ramsdellite titania (Pnma); DFT-HSE06; theoretical band gap 4.13 eV [experiment: TiO2 (phase not stated): band gap = 3.04 eV]
F<sub>7</sub>TlW (P3); DFT-HSE06; theoretical band gap 4.71 eV
Li<sub>2</sub>ZnCl<sub>4</sub> (dilithium tetrachlorozincate) (I-42m); evGW0; theoretical band gap 8.29 eV
Tl3VBr5 (P63/mcm); r²SCAN+U; theoretical band gap 2.39 eV
Cl<sub>6</sub>Co<sub>4</sub>O (F-43m); r²SCAN+U; theoretical band gap 3.04 eV
PbThOSe2 (P4/nmm); DFT-HSE06; theoretical band gap 1.33 eV
CaIrN (P2<sub>1</sub>3); DFT-PBE; theoretical band gap 0.00 eV
BaBr<sub>6</sub>CaRb<sub>2</sub> (Fm-3m); DFT-HSE06; theoretical band gap 5.05 eV
HNTh (F-43m); DD-r²SCANH with spin-orbit coupling; theoretical band gap 3.24 eV
Mn2FeZn (Cmmm); DFT-r2SCAN; theoretical band gap 0.00 eV
SrIn2Te2Br2 (P3m1); DFT-HSE06; theoretical band gap 1.77 eV
CdPd<sub>5</sub>Se (P4/mmm); DFT-r2SCAN; theoretical band gap 0.00 eV
As<sub>6</sub>Cl<sub>8</sub>O<sub>5</sub> (P1); DFT-r2SCAN; theoretical band gap 3.46 eV
B<sub>2</sub>BeO<sub>4</sub> (Pc); DFT-HSE06; theoretical band gap 10.38 eV
Bi<sub>2</sub>BrTe (R-3m); r²SCAN+rVV10; theoretical band gap 0.00 eV
LuN<sub>3</sub>W (C2/c); DFT-HSE06; theoretical band gap 3.14 eV